Simulation summary

Task: estimate the PBE result for Cu1 Pd3 Sn4 (space group P3̄m1) (with the lattice vectors of Au₃CuSn₄) (remark: without LO-TO splitting).
Answer: highest Γ-point phonon frequency 185 cm⁻¹